Calculated properties

Task: estimate the r²SCAN result for Ca3Ga2GeSi [Imm2].
Answer: mean Bader effective charge Q_B of Ca 1.37 e, mean Bader effective charge Q_B of Ga -0.60 e, mean Bader effective charge Q_B of Ge -1.48 e and mean Bader effective charge Q_B of Si -1.42 e

Task: estimate the r²SCAN result for DyPS4 [I41/acd].
Answer: mean Bader effective charge Q_B of Dy 2.01 e, mean Bader effective charge Q_B of P 1.68 e and mean Bader effective charge Q_B of S -0.92 e

Q: What does r²SCAN give for Y3Sc2In3 [Immm, No. 71]?
A: The mean Bader effective charge Q_B of Y is 1.34 e and the mean Bader effective charge Q_B of In is -1.71 e.

Q: What does r2SCAN+rVV10 give for UTeSe [Pnma, No. 62]?
A: The mean Bader effective charge Q_B of U is 1.84 e, the mean Bader effective charge Q_B of Te is -0.85 e and the mean Bader effective charge Q_B of Se is -0.99 e.

Q: What does r2SCAN+U give for Ba6UO8 [Fm-3m, No. 225]?
A: The mean Bader effective charge Q_B of Ba is 1.47 e, the mean Bader effective charge Q_B of U is 2.66 e and the mean Bader effective charge Q_B of O is -1.43 e.

Q: What does r2SCAN+rVV10 give for Ba2Cu2SbP [P-6m2]?
A: The mean Bader effective charge Q_B of Ba is 1.29 e, the mean Bader effective charge Q_B of Cu is -0.14 e, the mean Bader effective charge Q_B of Sb is -0.98 e and the mean Bader effective charge Q_B of P is -1.33 e.

Q: What does r2SCAN+rVV10 give for potassium phthalimide [P2_1/c, No. 14]?
A: The mean Bader effective charge Q_B of K is 0.88 e, the mean Bader effective charge Q_B of C is 0.33 e, the mean Bader effective charge Q_B of O is -1.26 e, the mean Bader effective charge Q_B of N is -1.28 e and the mean Bader effective charge Q_B of H is 0.06 e.

Task: estimate the r2SCAN+U result for K3LiMn2Cl9 [P-3m1, No. 164].
Answer: mean Bader effective charge Q_B of K 0.89 e, mean Bader effective charge Q_B of Li 0.91 e, mean Bader effective charge Q_B of Mn 1.54 e and mean Bader effective charge Q_B of Cl -0.74 e

Q: What does r²SCAN give for Zr3Ru [P4/mmm, No. 123]?
A: The mean Bader effective charge Q_B of Zr is 0.58 e and the mean Bader effective charge Q_B of Ru is -1.75 e.

Task: estimate the r²SCAN result for MgSc2NbN4 [P2/m, No. 10].
Answer: mean Bader effective charge Q_B of Mg 1.72 e, mean Bader effective charge Q_B of Sc 1.84 e, mean Bader effective charge Q_B of Nb 2.21 e and mean Bader effective charge Q_B of N -1.90 e

Task: estimate the r²SCAN result for Y2W3Si4 [P21/c].
Answer: mean Bader effective charge Q_B of Y 1.56 e, mean Bader effective charge Q_B of W 0.11 e and mean Bader effective charge Q_B of Si -0.86 e

Task: estimate the r²SCAN result for CaZn2WN4 [Pmn2_1, No. 31].
Answer: mean Bader effective charge Q_B of Ca 1.53 e, mean Bader effective charge Q_B of Zn 1.13 e, mean Bader effective charge Q_B of W 2.45 e and mean Bader effective charge Q_B of N -1.56 e

Task: estimate the r²SCAN result for BaV12S16 [Cm, No. 8].
Answer: mean Bader effective charge Q_B of Ba 1.61 e, mean Bader effective charge Q_B of V 1.41 e and mean Bader effective charge Q_B of S -1.16 e

Q: What does r2SCAN+rVV10 give for PdAuBr4 [P-1, No. 2]?
A: The mean Bader effective charge Q_B of Pd is 0.48 e, the mean Bader effective charge Q_B of Au is 0.45 e and the mean Bader effective charge Q_B of Br is -0.23 e.

Q: What does r²SCAN give for Pd5In3 [Pbam]?
A: The mean Bader effective charge Q_B of Pd is -0.43 e and the mean Bader effective charge Q_B of In is 0.71 e.

Q: What does r²SCAN give for LaPd2Ge2 [I4/mmm, No. 139]?
A: The mean Bader effective charge Q_B of La is 1.62 e, the mean Bader effective charge Q_B of Pd is -0.59 e and the mean Bader effective charge Q_B of Ge is -0.21 e.

Q: What does r2SCAN+U give for Tl2Mn3O8 [C2/m]?
A: The mean Bader effective charge Q_B of Tl is 1.62 e, the mean Bader effective charge Q_B of Mn is 1.90 e and the mean Bader effective charge Q_B of O is -1.12 e.

Task: estimate the r2SCAN+rVV10 result for CaY6Se8 [Fm-3m, No. 225].
Answer: mean Bader effective charge Q_B of Ca 1.43 e, mean Bader effective charge Q_B of Y 1.78 e and mean Bader effective charge Q_B of Se -1.52 e

Task: estimate the r²SCAN result for Ga2Ti7O6 [C2/m, No. 12].
Answer: mean Bader effective charge Q_B of Ga -1.45 e, mean Bader effective charge Q_B of Ti 1.57 e and mean Bader effective charge Q_B of O -1.35 e

Task: estimate the r2SCAN+rVV10 result for Rb2NaTlAs2 [Ibam].
Answer: mean Bader effective charge Q_B of Rb 0.73 e, mean Bader effective charge Q_B of Na 0.80 e, mean Bader effective charge Q_B of Tl 0.25 e and mean Bader effective charge Q_B of As -1.26 e

Task: estimate the r2SCAN+rVV10 result for ordered Cs0.25Rb0.25K0.5I [P2/m, No. 10].
Answer: mean Bader effective charge Q_B of Cs 0.80 e, mean Bader effective charge Q_B of Rb 0.83 e, mean Bader effective charge Q_B of K 0.83 e and mean Bader effective charge Q_B of I -0.82 e

Q: What does r²SCAN give for Pd9Ga2Sn [P4/mmm, No. 123]?
A: The mean Bader effective charge Q_B of Pd is -0.25 e, the mean Bader effective charge Q_B of Ga is 0.69 e and the mean Bader effective charge Q_B of Sn is 0.89 e.

Q: What does r2SCAN+U give for ordered Sr0.75Ca0.25CuO2 [Pmmm, No. 47]?
A: The mean Bader effective charge Q_B of Sr is 1.58 e, the mean Bader effective charge Q_B of Ca is 1.59 e, the mean Bader effective charge Q_B of Cu is 1.01 e and the mean Bader effective charge Q_B of O is -1.29 e.

Q: What does r2SCAN+rVV10 give for Rb2I2Br5 [P1, No. 1]?
A: The mean Bader effective charge Q_B of Rb is 0.87 e, the mean Bader effective charge Q_B of I is 0.30 e and the mean Bader effective charge Q_B of Br is -0.46 e.